First-principles data

* CaLaFe4Ge4 in #123: PBEsol+SOC DOS near E_F (about ±0.2 eV) 0.826 states/eV per atom, max. atomic spin moment m_s 2.270 μB, largest magnitude of the atomic orbital moment μ_L 0.088 μB
* Mn2Zn2N in #123, constrained to the Mn2Cu2N lattice: PBEsol+DMFT computed band gap E_g 0.00 eV